{"compound": "a-InGaZnO4 model prepared by cooling at 270 K/ps", "system": "O atom (bonded to 1 In and 2 Ga; 3.71 Å from the defect) at an O vacancy holding one H (charge +1; as H on metal; the missing O was bonded to 1 In, 1 Ga and 2 Zn; nearest metals Ga at 1.9 Å, Zn at 2.4 Å, Zn at 2.5 Å, In at 2.8 Å and Ga at 3.3 Å)", "method": "DFT (r2SCAN)", "remark": "such values missed their lab check; a learned potential made the glass", "oxygen-17 quadrupolar coupling C_Q [MHz]": 5.45, "asymmetry ηQ of the quadrupole coupling tensor": 0.39}
{"compound": "In-Zn-O in the amorphous phase (In:Zn at. ratio 2:1)", "system": "O atom (bonded to 2 In and 1 Zn at 1.95 to 2.11 Å), defect-free quenched configuration #2", "method": "DFT (r2SCAN)", "remark": "such values missed their lab check; a learned potential made the glass", "oxygen-17 quadrupolar coupling C_Q [MHz]": 4.33, "asymmetry ηQ of the quadrupole coupling tensor": 0.48}